1. WNiSi (space group Pnma): DFT-r2SCAN product of resistivity and electron mean free path along the least favourable axis 53.8 ×10⁻¹⁶ Ω m²
2. tetragonal ordered CaMgGe0.5Si0.5 (space group No. 99): DFT-r2SCAN modulus of rigidity 39.6 GPa, Young's modulus E 94.4 GPa, Poisson ratio (ν) 0.19, ρ 2.71 g/cm³, modulus of hydrostatic compression 50.9 GPa, universal elastic anisotropy (A_U) 0.16
3. monoclinic Ba2Zr3O8 (space group No. 12): DFT-r2SCAN first-order pressure coefficient of the electronic gap 0.5 meV/GPa, calculated dE_g/d ln V -0.06 eV, calculated dE_g^dir/d ln V -0.84 eV, modulus of hydrostatic compression 105 GPa
4. tetragonal Pd12Cu3In (space group No. 123): DFT-r2SCAN σ_abs/V for a small spherical nanoparticle in water at λ = 400–700 nm 18 μm²/μm³, σ_abs/V for a small spherical nanoparticle in water at λ = 700–1350 nm 3.9 μm²/μm³